Calculated properties

According to r²SCAN, Nb2TaVGe4Sb4 (I4mm) has a formation energy of -0.27 eV per atom.

According to PBEsol, Ni2Ag3 (I4/mmm, No. 139) has a formation energy of 0.13 eV per atom.

According to N12, ordered Zr0.75Ti0.25Se2 (Immm, No. 71) (remark: doubtful: it includes the strain energy of another functional's geometry) has a formation energy of -1.02 eV per atom.

At the LDA level, LaYAl2O6 (R32, No. 155) shows a formation energy of -3.69 eV per atom.